transition-state theory on optB88-vdW//r2SCAN+rVV10 predicts that the reaction O-H* + Ru(C6H6)(chd) → O-Ru(C6H6)(chd·H)* (Ru(C6H6)(chd) = (benzene)(1,3-cyclohexadiene)ruthenium) on amorphous SiO2 with 4.1×10¹⁴ OH/cm² (cell footprint 1.45 nm², gas pressure set to 10 Pa) (remark: r2SCAN+rVV10 missed its lab check on sticking probabilities; a lower path may exist; one patch of a glass that a learned potential made; the product can fall back, so it assumes a further step that takes 1 s; the slab has a lower form) has a log₁₀ of the net reaction rate per surface site (s⁻¹) at 150 °C, side reactions ignored of 2.8, a log₁₀ of the net reaction rate per surface site (s⁻¹) at 250 °C, side reactions ignored of -0.4, a log₁₀ of the net reaction rate per surface site (s⁻¹) at 350 °C, side reactions ignored of -2.7 and a log₁₀ of the net reaction rate per surface site (s⁻¹) at 450 °C, side reactions ignored of -4.5.